First-principles data

We ran PBEsol on PtAl3 (space group Pnma) and found that its cell volume per atom is 16.2 Å³ per atom.

We ran HSE06 on TiFeSi (space group No. 62) (remark: doubtful) and found that its computed Eg^dir is 0.540 eV.